{"formula": "Ba3Sc2Cr2As2O5", "sg": "I4/mmm", "case": "-1% biaxial strain in the (100) plane", "xc": "PBEsol+DMFT", "max. long-lived d moment (PM state) [μ_B]": 3.791, "max. d-shell μ_inst [μ_B]": 3.997}
{"formula": "tetragonal Ta₂CrZn", "sg": "No. 123", "xc": "PBEsol+DMFT", "max. long-lived d moment (PM state) [μ_B]": 0.079, "max. d-shell μ_inst [μ_B]": 1.741, "m*/m_band": 1.061}
{"formula": "trigonal ZrVI₆", "sg": "No. 162", "xc": "PBEsol+DMFT", "max. long-lived d moment (PM state) [μ_B]": 3.002, "max. d-shell μ_inst [μ_B]": 3.145}
{"formula": "tetragonal MnAu", "sg": "No. 123", "case": "at the lattice parameters of MnPd", "xc": "PBEsol+DMFT", "max. long-lived d moment (PM state) [μ_B]": 3.546, "max. d-shell μ_inst [μ_B]": 3.682}
{"formula": "monoclinic Ti₃V₂N₄", "sg": "No. 12", "xc": "PBEsol+DMFT", "max. long-lived d moment (PM state) [μ_B]": 0.084, "max. d-shell μ_inst [μ_B]": 1.807, "m*/m_band": 1.235}
{"formula": "tetragonal Hf₄Fe₃Co", "sg": "No. 123", "xc": "PBEsol+DMFT", "max. long-lived d moment (PM state) [μ_B]": 0.353, "max. d-shell μ_inst [μ_B]": 1.656, "m*/m_band": 1.485}
{"formula": "tetragonal MnPt₃", "sg": "No. 123", "case": "+0.8% equibiaxial strain in (001)", "xc": "PBEsol+DMFT", "max. long-lived d moment (PM state) [μ_B]": 3.606, "max. d-shell μ_inst [μ_B]": 3.762}
{"formula": "tetragonal SrPd₂GeP", "sg": "No. 107", "xc": "PBEsol+DMFT", "max. long-lived d moment (PM state) [μ_B]": 0.023, "max. d-shell μ_inst [μ_B]": 0.704, "m*/m_band": 1.016}
{"formula": "rhombohedral CrTeBr", "sg": "No. 160", "xc": "PBEsol+DMFT", "max. long-lived d moment (PM state) [μ_B]": 3.581, "max. d-shell μ_inst [μ_B]": 3.764}
{"formula": "TiAuB", "sg": "P-3m1", "xc": "PBEsol+DMFT", "max. long-lived d moment (PM state) [μ_B]": 0.077, "max. d-shell μ_inst [μ_B]": 1.580, "m*/m_band": 1.109}
{"formula": "monoclinic PbRuO₃", "sg": "No. 11", "xc": "PBEsol+DMFT", "max. long-lived d moment (PM state) [μ_B]": 0.018, "max. d-shell μ_inst [μ_B]": 1.506}
{"formula": "monoclinic Na₃Mn₂BiO₆", "sg": "No. 12", "case": "P = 10 GPa", "xc": "PBEsol+DMFT", "max. long-lived d moment (PM state) [μ_B]": 3.888, "max. d-shell μ_inst [μ_B]": 3.961}
{"formula": "CoGeF4", "sg": "C2/c", "case": "at 3 GPa", "xc": "PBEsol+DMFT", "max. long-lived d moment (PM state) [μ_B]": 2.930, "max. d-shell μ_inst [μ_B]": 2.942}
{"formula": "cubic Mn₃Pt", "sg": "No. 223", "xc": "PBEsol+DMFT", "remark": "not the ground state", "max. long-lived d moment (PM state) [μ_B]": 1.985, "max. d-shell μ_inst [μ_B]": 2.712, "m*/m_band": 4.326}
{"formula": "tetragonal FeIr₃", "sg": "No. 139", "xc": "PBEsol+DMFT", "max. long-lived d moment (PM state) [μ_B]": 1.527, "max. d-shell μ_inst [μ_B]": 2.292, "m*/m_band": 2.092}
{"formula": "trigonal Hf₃Zr₂VN₆", "sg": "No. 156", "case": "-1% equibiaxial strain in (0001)", "xc": "PBEsol+DMFT", "max. long-lived d moment (PM state) [μ_B]": 0.622, "max. d-shell μ_inst [μ_B]": 1.829, "m*/m_band": 1.254}